{"formula": "Cd3ZnTe4", "sg": "P-43m, no. 215", "xc": "DFT (PBEsol)", "volume [Å³ per atom]": 32.5}
{"formula": "W2Rh3Co3", "sg": "Amm2", "case": "+2% uniaxial strain along [001]", "xc": "DFT (PBEsol)", "volume [Å³ per atom]": 12.8}